Compound  Space group  Functional  Calculated minimum vertical band gap [eV]
BaSrScTaO6  Cm  DFT (PBEsol)  3.350
Mg3Hg2Se3Te2  Cm  mTASK  1.577